| compound | symmetry | functional | mean linear thermal expansivity at 300 K calculated with a machine-learned force field (MLFF) [10⁻⁶/K] | thermodynamic Grüneisen parameter at 300 K computed with a machine-learned interatomic potential | (∂P/∂T)_V at 300 K from a machine-learned interatomic potential [MPa/K] | αa(300 K) from a machine-learned interatomic potential [10⁻⁶/K] | linear thermal expansion coefficient along the b axis at 300 K from a machine-learned potential [10⁻⁶/K] | axial thermal expansivity (1/c)(dc/dT) at 300 K from an ML potential [10⁻⁶/K] |
|---|---|---|---|---|---|---|---|---|
| CsKMg₂F₆ | Fm3̄m, no. 225 | a learned potential, quasi-harmonic to first order, on a structure that the potential relaxed and DFT didn't | 18.7 | 1.57 | 4.18 | 18.7 | 18.7 | 18.7 |